{"compound": "antipolar orthorhombic Pbca HfO2", "system": "coherent with the (011) plane of the polar phase at +2% biaxial strain, in its own most stable orientation", "method": "r²SCAN", "remark": "not checked against measurements", "computed band gap [eV]": 4.8}